Calculated properties

Formula & Symmetry & Case & Method & Result \\
\hline
Al$_{3}$NiW$_{2}$ & R$\bar{3}$m & -1.5% uniaxial strain parallel to [0001] & PBEsol & N(E) within ~0.2 eV of E$_{F}$ 0.404 states/eV per atom; energy difference ΔE with respect to the unstrained lattice 4.107 meV atom⁻¹; longitudinal stress in uniaxial tension (+) or compression (−) -6.542 GPa \\
Ti2CN & Pmma & - & LDA & N(E) within ~0.2 eV of E$_{F}$ 0.435 states/eV per atom \\
D019 WCo3 & P63/mmc & -3% uniaxial strain along [0001] & HSEsol & N(E) within ~0.2 eV of E$_{F}$ 0.251 states/eV per atom; spin polarisation in the vicinity of the Fermi level 10.03 %; largest on-site spin moment 1.053 μB \\
SnVTi$_{2}$ & P4/mmm & cell parameters taken from Ti$_{2}$TaSn & optB86b-vdW & N(E) within ~0.2 eV of E$_{F}$ 0.924 states/eV per atom; ⟨v$_{F}$⟩ 2.661 10⁵ m/s \\
Al$_{2}$ZnAgY & I4mm & - & LDA & N(E) within ~0.2 eV of E$_{F}$ 0.418 states/eV per atom \\
Nb$_{4}$CN$_{3}$ & P$\bar{3}$m1 & - & HSE06 & N(E) within ~0.2 eV of E$_{F}$ 0.202 states/eV per atom \\
NiNb$_{2}$ & I4/mcm & (100)-plane biaxial strain: +1.6% & HSE06 & N(E) within ~0.2 eV of E$_{F}$ 0.827 states/eV per atom; energy difference ΔE with respect to the unstrained lattice 6.089 meV atom⁻¹; mean in-plane stress σ$_{∥}$ (positive = tensile) 3.976 GPa \\
Si & P-62m & - & LAK & N(E) within ~0.2 eV of E$_{F}$ 0.410 states/eV per atom \\
Sn$_{2}$ZnPb$_{2}$S$_{5}$ & R$\bar{3}$m & - & LDA & N(E) within ~0.2 eV of E$_{F}$ 0.040 states/eV per atom \\
W$_{2}$Ti$_{2}$C$_{3}$ & C2/m & - & HSE06 & N(E) within ~0.2 eV of E$_{F}$ 0.263 states/eV per atom \\
Ti4W & R-3m & - & LDA & N(E) within ~0.2 eV of E$_{F}$ 1.343 states/eV per atom \\
Ni$_{2}$Y$_{2}$Te & P$\bar{6}$m2 & (0001)-plane biaxial strain: +1% & r2SCAN & N(E) within ~0.2 eV of E$_{F}$ 1.091 states/eV per atom; energy difference ΔE with respect to the unstrained lattice 1.593 meV atom⁻¹; mean in-plane stress σ$_{∥}$ (positive = tensile) 1.202 GPa \\